Computed values

At the r2SCAN ΔSCF on r2SCAN+rVV10 geometries level, a surface Zn atom (bonded to 4 O; 1.3 Å below the adsorbate-free surface's top heavy atom; one of 2 alike) beside intact adsorbed MeOH on hydroxylated (0001) slab of wurtzite ZnO (bridging OH: 5.6 nm⁻²) (θ = 0.92 nm⁻²) (remark: the slab has an unscreened polarization field; a bond of the surface opens) shows a final-state component of the Zn 2p3/2 CLS (referenced to the substrate line) of 0.16 eV.